First-principles data

When an arsenic atom occupying an oxygen lattice site (As_O) in B1 MgO (charge state +1, 2 unpaired electrons) is calculated with PBEsol, the shortest As–Mg distance around As (×6) is 2.33 Å and the radial force constant kr between As and each of its 6 nearest Mg neighbours is 9.6 eV/Å².